Simulation summary

formula, case, functional, remark, result
gaseous BCl3(NH3), name: amminetrichloroboron, ωB97M-V//ωB97X-D3(BJ), -, Cl 3p character of the orbital vacated on vertical ionization 100 %; rms radius of the hole orbital for vertical ionization 2.1 Å
MoCp(CO)2(NO) adsorbed on Mo(321) precovered with 1.8 (Cp) per nm², supercell area of 1.67 nm², RPBE//rev-vdW-DF2, the same calculation in rev-vdW-DF2 missed its lab check on clean surfaces; an adsorbed state may be short-lived; it may split as it lands, change in adsorption energy relative to the clean surface (positive = weaker binding) 1.11 eV